DFT results

formula & case & theory & remark & thermochemical threshold at 0 K [eV] \\
\hline
dissociative electron attachment to gas-phase NHCl yielding H⁻ and NCl & - & B2GP-PLYP-D3(BJ)//ωB97X-D3(BJ) & not checked against measurements & 2.71 \\
GaCl2(thf)⁻/GaCl3(thf) DEA channel (gas phase, Cl atom loss, product anion as loosely associated fragments) & thf: tetrahydrofuran & ωB97M-V//ωB97X-D3(BJ) & not checked against measurements & 1.86 \\
the gas-phase dissociative electron attachment e⁻ + Si(O)MeF → SiOF + CH3⁻ & - & PBE0-D3(BJ)//ωB97X-D3(BJ) & not checked against measurements & 3.76 \\
dissociative ionization of gaseous Mo(C2H4)(CO)3 to Mo(C2H4)(CO)2⁺ + CO + 2e⁻ by electron impact & - & PBE0-D3(BJ)//ωB97X-D3(BJ) & not checked against measurements; a ground state's spin is unsure & 9.26 \\